When a sheet of WMoSe2Te2 (Pm) (1 layer) is calculated with PET-MAD-S 1.6 (machine-learned potential) (remark: doubtful: it includes the strain energy of another functional's geometry), the E<sub>f</sub> is -0.41 eV atom⁻¹.
When P incorporated on the Se sublattice (P<sub>Se</sub>) in Tl<sub>3</sub>VSe<sub>4</sub> (I-43m, cubic) (dopant: P, 12.5%) is calculated with DFT (PBEsol) (remark: doubtful: the moment doesn't fit the electron count, so bands are partly filled on this k-mesh), the total spin magnetic moment of the cell is 0.845 μB and the largest atomic spin magnetic moment is 0.136 μB.